Calculated properties

BaCo₂Ga₂ (I4/mmm) / PBEsol / crystallographic density Dx 6.865 g/cc / nearest-neighbor distance averaged over all atoms 2.547 Å / unit-cell parameter a 4.192 Å / unit-cell edge length c 10.87 Å / avg. NN distance at the Ga site (4 neighbors) 2.330 Å
GeMgO₆Te (P312) / r2SCAN / crystallographic density Dx 5.493 g/cc / nearest-neighbor distance averaged over all atoms 1.931 Å / unit-cell parameter a 4.968 Å / unit-cell edge length c 4.534 Å / avg. NN distance at the Mg site (6 neighbors) 2.152 Å
C₂Cr (P6/mmm) / PBEsol (remark: not the ground state) / crystallographic density Dx 5.471 g/cc / nearest-neighbor distance averaged over all atoms 1.823 Å / unit-cell parameter a 2.559 Å / unit-cell edge length c 4.069 Å / avg. NN distance at the C site (3 neighbors) 1.477 Å
BeHg₅S₄Te₂ (P3m1) / r2SCAN / crystallographic density Dx 7.151 g/cc / nearest-neighbor distance averaged over all atoms 2.510 Å / unit-cell parameter a 4.220 Å / avg. NN distance at the Hg site (4 neighbors) 2.636 Å